First-principles data

Y₂ScAs₂ (P4/mbm) | r2SCAN | calculated density 5.44 g/cm^3 | E_hull (compound itself excluded from the hull) 82 meV per atom | atomization energy per atom 4.97 eV per atom | total density of states (TDOS) at EF 0.70 per eV per atom